monoclinic Be₂Si₂AsP₃ (space group #5) by GAM => bulk modulus K 88 GPa
trigonal Fe₇Co₂ (10-10) (space group #164), d_slab = 6.9 Å by PBEsol => mean NN distance 2.344 Å, film thickness measured between the outermost atomic centers 5.620 Å, shortest interatomic contact 2.261 Å
tetragonal Rh₃Cu (100) (space group #139), d_slab = 3.7 Å by HSE06 => DOS within ~0.2 eV of EF 0.959 states/eV per atom
SrSnO3 (space group C2221), N substituting for O (site 1 of 4), 1 in 24 by r2SCAN => lattice constant a 5.790 Å, unit cell dimension b 10.05 Å, c-axis lattice parameter 9.790 Å, mean dopant–neighbour distance over the 2 closest atoms 2.070 Å, relative change in volume per atom 0.659 %
Ti2Cu3Al3 (space group Pmmm), Hg substituting for Al (site 2 of 3), 1 in 12 by r2SCAN => lattice constant a 3.841 Å, unit cell dimension b 3.934 Å, c-axis lattice parameter 7.581 Å, mean dopant–neighbour distance over the 12 closest atoms 2.797 Å, relative change in volume per atom 1.488 %
monoclinic Ag₂HgSiSe₂Te₂ (space group #5), copper-for-mercury substitution, 1 out of 4 by r2SCAN => lattice constant a 13.67 Å, unit cell dimension b 6.000 Å, c-axis lattice parameter 5.985 Å, mean dopant–neighbour distance over the 4 closest atoms 2.564 Å, relative change in volume per atom -2.102 %
tetragonal Ti₂Pt₂In (100) (space group #127), d_slab = 3.7 Å by r2SCAN => calculated bandgap 0.00 eV
monoclinic SrPt₂SnAs (space group #11) by PBEsol => enthalpy of formation -0.78 eV per atom
trigonal AlGeO₃ (11-20) (space group #162), d_slab = 4.8 Å by LDA => ionization potential (IP) 7.63 eV
cubic ZrS₂ (space group #227) by PBEsol => V/N 22.8 Å³ per atom
Rb₂NaRhBr₆, thin (10-10)-oriented layer, roughly 13 angstroms thick, using the ordered phase's crystallographic axes, outermost rubidium atoms replaced by cesium by PBEsol => ionization potential (IP) 5.04 eV
rhombohedral Sc₂GeTe (11-20) (space group #160), d_slab = 9.9 Å by MS-B86bl (remark: doubtful: it includes the strain energy of another functional's geometry) => surface formation energy 1.08 J m-2
La3RhAl3Ge2 (space group P-62m) by HSE06 => DOS within ~0.2 eV of EF 0.225 states/eV per atom
orthorhombic Pd₈AuSn₂ (space group #71) by PBEsol => V/N 16.2 Å³ per atom
Ti2AlC (space group R3m) by PBEsol => V/N 13.6 Å³ per atom
La₅CS₄, thin (110)-oriented layer, thickness ≈ 13 Å, indexed as {210} in the underlying cubic cell, Gd substituted for the outermost La by r2SCAN => electron work function 2.55 eV
orthorhombic La₂Cu₂O₅ (space group #55) by HSE06 => DOS within ~0.4 eV of EF 0.182 states/eV per atom
tetragonal Au₄Cu₃ (space group #139), neutral vacant copper site (13-fold site), supercell size: 35 atoms by r2SCAN => DOS within ~0.4 eV of EF 0.288 states/eV per atom
ZrTi2GeO8 (space group Cmm2), neutral Ti vacancy (site 1 of 2), 48-atom cell, from the pure elements by PBEsol => ΔEf 14.89 eV
cubic WAl₁₂ (space group #204), cadmium-for-tungsten substitution, 1 out of 4 by PBEsol (remark: doubtful) => ΔE_sub 1.97 eV
majindeite (Mg₂Mo₃O₈), hafnium-for-magnesium substitution (6-fold site), 1 out of 4 by PBEsol (remark: doubtful: a label or description may not fit the structure that was computed) => DOS within ~0.4 eV of EF 0.197 states/eV per atom
Ir5Rh4Co (space group P4/mmm), (110) surface, 7.6 Å film by HSE06 (remark: doubtful) => electron work function 5.19 eV
hexagonal Ta₂WMoP₄ (11-20) (space group #187), d_slab = 6.5 Å by r2SCAN => electron work function 4.35 eV
Ba3SiO (space group Pnma) by r2SCAN => V/N 30.9 Å³ per atom
Zn4RuO6 (space group R-3c) by r2SCAN => enthalpy of formation -1.23 eV per atom
monoclinic Sn₄PtS₁₀ (space group #12), isolated sheet, 1L by rev-vdW-DF2 (remark: doubtful) => me* 0.52 mₑ
orthorhombic FrAuSe (space group #63) by LAK (remark: doubtful: it includes the strain energy of another functional's geometry) => enthalpy of formation -0.93 eV per atom
orthorhombic InCu₃O₂ (110) (space group #64), d_slab = 6.9 Å by vdW-DF-cx => calculated bandgap 0.49 eV
tetragonal KRbCa₂As₂ (space group #99) by r2SCAN => me* 0.26 mₑ
monoclinic Ba₂HgAsSb (100) (space group #11), d_slab = 15.3 Å by SCAN => ionization potential (IP) 2.99 eV
ZrTiSi (space group P31m), Ga substituting for Si (next to 6 Ti and 3 Zr), 1 in 9 by r2SCAN => ΔE_sub 1.22 eV
tetragonal Fe₂B (100) (space group #140), d_slab = 7.5 Å by HSE06 (remark: doubtful: it includes the strain energy of another functional's geometry) => surface formation energy 3.12 J m-2